1. barium yttrium selenide BaYSe2 (R3m, rhombohedral): r2SCAN+rVV10 wavelength (dip in reflectance) 600 nm, reflectance (dip in reflectance) 7 %
2. intermetallic NbWZn4 (F-43m, cubic): r²SCAN interband ε2 (0.5 eV) 55, interband ε2 (0.75 eV) 27, interband ε2 (1 eV) 24, interband ε2 (1.25 eV) 31, interband ε2 (1.5 eV) 25, interband ε2 (2 eV) 19
3. C2O6SrZn (R-3, rhombohedral): r²SCAN bulk modulus 96 GPa
4. La2Cu3Zn2 (C2/m): r²SCAN interband ε2 (0.5 eV) 103, interband ε2 (0.75 eV) 63, interband ε2 (1 eV) 43, interband ε2 (1.25 eV) 32, interband ε2 (1.5 eV) 23, interband ε2 (2 eV) 15